First-principles data

| compound | case | method | remark | result |
|---|---|---|---|---|
| bare amorphous Al2O3 | reaction Al(CH3COO)3* + 3 H* (on O) → Al vacancy holding 3 H + Al(CH3COO)3(g) at a top Al atom (originally bonded to 3 O), 1.11 nm² cell | r²SCAN+rVV10 | not checked against measurements; one patch of a glass that a learned potential made | energy change on desorption of the etch product 4.16 eV |
| bare Co(0001) substrate | ordered monolayer of the carboxylic acid C13H26O2 (R-COOH → RCOO* + ½ H2, R = dodecyl), surface density 4.76 molecules per nm², 1 in each cell | rev-vdW-DF2 | this kind of calculation missed its lab check; such tilts were far too large | θ_tilt of the chains (vs surface normal) 34 deg |
| freestanding (111)-oriented Hf0.5Zr0.5O2 thin film 5 cation layers thick, cut from the ferroelectric orthorhombic Pca2_1 phase | polar axis c, Hf and Zr in alternate planes, with 1 × (O²⁻ added on the positive face and O²⁻ taken off on the negative face) per 45 Å² cell | r²SCAN+rVV10 | not checked against measurements; it may have no barrier to the lower form; only metastable; the k-mesh can miss a band edge | E_ea relative to the bulk conduction-band edge (positively polarised face) 4.04 eV; χ (bulk CBM, P⁻ surface) 1.09 eV |
| amorphous In-Ga oxide (In:Ga = 3:1) | O atom (of a hydroxyl; neighbours In at 2.22 Å (which has 6 O), In at 2.26 Å (6 O), In at 2.60 Å (7 O); H at 0.975 Å; 0.97 Å from the defect) at interstitial H (charge +1; as a hydroxyl; nearest metals In at 2.6 Å, In at 2.7 Å, In at 2.8 Å, Ga at 2.9 Å and In at 3.5 Å), 1 eV broadening, energy scale calibrated to ZnO's measured peak | LAK with a full core hole on r²SCAN geometries | such values missed their lab check; a learned potential made the glass | onset energy of the oxygen K-edge NEXAFS spectrum at the 0.25 Mb level 533.54 eV; normalized first moment of the O K-edge XAS spectrum over 528–548 eV 538.90 eV; energy of the 1st of 2 peaks in the oxygen K-edge X-ray absorption spectrum 535.7 eV; O K-edge XAS peak position (peak 2 of 2) 538.6 eV |
| AlN(10-10), with one NH2 on each top Al and one H on each top N, after replacing 1.1 NH2 per nm² by Cl | 0.93 nm² surface cell | r²SCAN+rVV10 | from a provisional projection | average Cl–Al ICOHP of added Cl bonded to 1 Al -6.61 eV; mean BO(Cl–Al) by ICOBI, added Cl bonded to 1 Al 0.75 |
| m-HfO2 | V(O)-H(i) pair, charge -2, spin 1/2, on the O site with 4 Hf at a mean 2.20 Å, about C1 symmetry, nucleus: Hf with 6 O at 2.09 to 2.27 Å, with the most spin | PBEsol on HSE06 geometries | hardly checked against measurements for such a metal; the orbital term is left out, and may be large; the isotropic part lacks core polarization | Hf-177 isotropic HFCC -9.98 MHz; ¹⁷⁷Hf dipolar HFC A_dip (A∥ = A_iso + 2A_dip) -5.17 MHz |
| SiO2 (amorphous, Si-CH3 surface density 4.1/nm²) | reaction RuO4 → RuO4* (with its Ru=O added across a bond of the surface's Si, which opens), 1.45 nm² supercell | r²SCAN+rVV10 | may include the release of crowding strain; one patch of a glass that a learned potential made; the slab may have a lower form | length of the new Ru-O bond in the product 1.94 Å; length of the new O-Si bond in the product 1.63 Å |
| thermal ALD of TiAl on Al-terminated γ-TiAl(110) from Ti(N(CH3)2)3Cp, then Al(CH3)3 | doses: 10 Pa for 2 s then 100 Pa for 10 s, with 5 s purges | a mean-field microkinetic model on rev-vdW-DF2 (worse than guessing on published processes) | this model missed its lab check; the model has no sink for the precursor's carbon, so any that stays limits growth; the cycles deposit an excess of the co-reactant's metal, with solid C favoured; the co-reactant alone keeps depositing its own metal | net growth per cycle of aluminum at a deposition temperature of 400 °C 2.9 atoms/nm²; net growth per cycle of titanium at a deposition temperature of 400 °C 0.00 atoms/nm² |
| amorphous In-Ga-Zn oxide (In:Ga:Zn = 1:3:2) | In atom (with a share of the trapped electrons; neighbours O at 2.19, 2.23, 2.35, 2.45 and 2.55 Å; nearest metal Zn at 2.72 Å; 2.04 Å from the defect) at an O vacancy (charge 0; the missing O was bonded to 1 In, 1 Ga and 1 Zn; nearest metals Zn at 1.7 Å, In at 2.0 Å, Ga at 2.6 Å, Zn at 3.2 Å and Ga at 3.6 Å) | DFT (r2SCAN) | not checked against measurements; a learned potential made the glass; with the core hole its sign may differ | initial-state In 1s core-level shift (CLS) from the mean In binding energy in the defect-free film 0.01 eV; In 1s BE shift (initial state only, same atom, defective minus pristine) 0.04 eV |
| wurtzite AlN co-doped with Mg (8.33% of cation sites) and Hf (8.33% of cation sites) | (0001) thin film under -1% biaxial strain, one quasirandom Al40Mg4Hf4N48 supercell | r²SCAN+rVV10 | the same calculation in HSE06 missed its lab check | calculated electronic band gap (counting any defect levels) 3.18 eV |
| interfacial C in the Mo(110)/N-TiN(111) coincidence interface (N-terminated TiN) | solute coverage 1 atom per 0.98 nm², 14:13 coincidence cell, 0.8° rotation, TiN strained 0.2% and -2.7% | DFT (PBEsol) | not checked against measurements; an idealized interface, with no sites tried inside the TiN | impurity segregation energy at the preferred site with respect to an interstitial position in bulk Mo (negative = exothermic) -1.58 eV |
| amorphous In-Ga-Zn oxide (In:Ga:Zn = 3:2:1) | O atom (bonded to 3 In and 1 Ga; 3.84 Å from the defect) at interstitial H (charge +1; as a hydroxyl; nearest metals Ga at 2.4 Å, In at 2.6 Å, In at 2.9 Å, In at 2.9 Å and In at 3.1 Å) | DFT (r2SCAN) | such values missed their lab check; a learned potential made the glass; includes a lasting rearrangement of the glass | ¹⁷O quadrupole coupling C_Q (eQV_zz/h) 3.38 MHz; electric field gradient asymmetry parameter 0.23 |